single adatom of Cu at a step of type A (square microfacet) on Au(111); PBEsol (remark: the same calculation in r2SCAN+rVV10 missed its lab check on metal adatoms); adsorption energy at the step's foot, from the free atom (negative if bound) -3.728 eV
a single Sn adatom at a close-packed step of Ir(100); PBEsol (remark: the same calculation in r2SCAN+rVV10 missed its lab check on metal adatoms); adsorption energy at the step's foot, from the free atom (negative if bound) -6.149 eV
a single Pt adatom at a B step (with a triangular microfacet) of Rh(111); RPBE (remark: the same calculation in r2SCAN+rVV10 missed its lab check on metal adatoms); adsorption energy at the step's foot, from the free atom (negative if bound) -4.770 eV
a single Cu adatom at an A step (with a square microfacet) of Ti(0001); r²SCAN+rVV10 (remark: this method missed its lab check on metal adatoms); adsorption energy at the step's foot, from the free atom (negative if bound) -4.350 eV
single adatom of Pt at a step of type A (square microfacet) on Cu(111); PBEsol (remark: the same calculation in r2SCAN+rVV10 missed its lab check on metal adatoms; the adatom is metastable, as it's lower once it enters or rearranges the surface); adsorption energy at the step's foot, from the free atom (negative if bound) -6.117 eV
single Rh adatom at a close-packed step of Ag(100); RPBE (remark: the same calculation in r2SCAN+rVV10 missed its lab check on metal adatoms; the adatom is metastable, as it's lower once it enters or rearranges the surface); adsorption energy at the step's foot, from the free atom (negative if bound) -3.079 eV
single Pd adatom at a close-packed step of Nb(110); r²SCAN+rVV10 (remark: this method missed its lab check on metal adatoms; the program warned about an electronic state; the slab's magnetism may be an artefact); adsorption energy at the step's foot, from the free atom (negative if bound) -5.492 eV
single adatom of Ag at a step of type A (square microfacet) on Al(111); RPBE (remark: the same calculation in r2SCAN+rVV10 missed its lab check on metal adatoms); adsorption energy at the step's foot, from the free atom (negative if bound) -2.259 eV
single Co adatom at a close-packed step of Pd(100); RPBE (remark: the same calculation in r2SCAN+rVV10 missed its lab check on metal adatoms; the slab's magnetism may be an artefact); adsorption energy at the step's foot, from the free atom (negative if bound) -3.839 eV